Computed values

At the r²SCAN level, Ge3Si3C2 in Pm (+1% biaxial strain in the (001) plane) shows a longest C–X distance (X = first-shell neighbor) of 1.580 angstrom and a (001) out-of-plane strain of -0.699 %.

At the r2SCAN+rVV10 level, C$_{6}$H$_{12}$O$_{6}$Re$_{2}$S$_{2}$ in P-1 (pressure: 2 GPa) shows a longest C–X distance (X = first-shell neighbor) of 1.096 angstrom.

At the HSE06+D3 level, C$_{14}$H$_{12}$O$_{8}$S$_{4}$ in P-1 ((001)-plane biaxial strain: -2%) shows a longest C–X distance (X = first-shell neighbor) of 1.481 angstrom.

According to r2SCAN+D3(BJ), C8H8Br4 in P21/c (at 2 GPa) has a longest C–X distance (X = first-shell neighbor) of 1.495 angstrom and a volume strain ε$_{V}$ of -10.67 %.

At the HSE06+D3 level, C7H4BrNO in P21 (at 4 GPa) shows a longest C–X distance (X = first-shell neighbor) of 1.427 angstrom and a volume strain ε$_{V}$ of -18.50 %.

According to HSE06+D3, C$_{22}$H$_{14}$N$_{2}$ in P2$_{1}$/c (pressure: 2 GPa) has a longest C–X distance (X = first-shell neighbor) of 1.442 angstrom and a volume strain ε$_{V}$ of -9.657 %.

According to HSE06+D3, C$_{3}$BrN in P2$_{1}$/m (pressure: 8 GPa) has a longest C–X distance (X = first-shell neighbor) of 1.345 angstrom and a volume strain ε$_{V}$ of -31.76 %.

According to r2SCAN+D3(BJ), C7H11NO5 in P-1 (-1% uniaxial strain along [010]) has a longest C–X distance (X = first-shell neighbor) of 1.400 angstrom and an avg. transverse strain ε$_{T}$ of 0.392 %.

According to HSE06+D3, C$_{12}$H$_{14}$N$_{4}$O$_{2}$ in P2$_{1}$/c (pressure: 4.5 GPa) has a longest C–X distance (X = first-shell neighbor) of 1.443 angstrom and a volume strain ε$_{V}$ of -16.22 %.

At the HSE06+D3 level, C$_{2}$H$_{6}$N$_{10}$O$_{2}$ in P-1 shows a longest C–X distance (X = first-shell neighbor) of 1.433 angstrom.

According to r2SCAN+D3(BJ), C$_{8}$H$_{4}$Cl$_{2}$N$_{2}$ in C2/c (pressure: 1 GPa) has a longest C–X distance (X = first-shell neighbor) of 1.426 angstrom and a volume strain ε$_{V}$ of -6.833 %.

According to r²SCAN, ZrTi2VC4 in C2/m (-1.2% biaxial strain in the (001) plane) has a longest C–X distance (X = first-shell neighbor) of 2.283 angstrom and a (001) out-of-plane strain of 0.673 %.

According to r²SCAN, Hf$_{5}$ZrC$_{2}$P$_{2}$ in Amm2 ((100)-plane biaxial strain: +3%) has a longest C–X distance (X = first-shell neighbor) of 2.347 angstrom and a (100) out-of-plane strain of -1.882 %.

According to r2SCAN+D3(BJ), C$_{6}$H$_{6}$In$_{2}$F$_{2}$O$_{4}$ in P-1 (pressure: 0.5 GPa) has a longest C–X distance (X = first-shell neighbor) of 1.396 angstrom and a volume strain ε$_{V}$ of -2.420 %.

According to HSE06+D3, CH$_{3}$Cl in Cmc2$_{1}$ has a longest C–X distance (X = first-shell neighbor) of 1.087 angstrom.

According to HSE06+D3, C4H16Cl6N2Pt in Immm has a longest C–X distance (X = first-shell neighbor) of 1.086 angstrom.

At the HSE06+D3 level, C$_{52}$H$_{32}$N$_{6}$ in P-1 (pressure: 0.5 GPa) shows a longest C–X distance (X = first-shell neighbor) of 1.475 angstrom and a volume strain ε$_{V}$ of -3.930 %.

According to r2SCAN+D3(BJ), C14H16Cl2N2O6 in P-1 (+2.4% biaxial strain in the (100) plane) has a longest C–X distance (X = first-shell neighbor) of 1.515 angstrom.

At the r²SCAN level, LuScMn$_{4}$C$_{4}$ in F222 shows a longest C–X distance (X = first-shell neighbor) of 2.001 angstrom.

At the HSE06+D3 level, C$_{10}$H$_{8}$I$_{2}$N$_{2}$Pt in C2/c (pressure: 1 GPa) shows a longest C–X distance (X = first-shell neighbor) of 1.454 angstrom and a volume strain ε$_{V}$ of -7.126 %.

According to HSE06+D3, C18H14O2Se2 in P-1 (+3% biaxial strain in the (001) plane) has a longest C–X distance (X = first-shell neighbor) of 1.425 angstrom and a (001) out-of-plane strain of -3.250 %.

According to rVV10, C$_{8}$H$_{14}$O$_{4}$ in P1 (pressure: 1 GPa) has a longest C–X distance (X = first-shell neighbor) of 1.539 angstrom and a volume strain ε$_{V}$ of -5.644 %.

At the r2SCAN+D3(BJ) level, C$_{4}$H$_{11}$NO$_{2}$ in P2$_{1}$/c (pressure: 1.5 GPa) shows a longest C–X distance (X = first-shell neighbor) of 1.525 angstrom and a volume strain ε$_{V}$ of -8.412 %.

According to r²SCAN, Y$_{2}$Cr$_{2}$C$_{3}$ in C2/m ((001)-plane biaxial strain: -1%) has a longest C–X distance (X = first-shell neighbor) of 1.990 angstrom and a (001) out-of-plane strain of 0.826 %.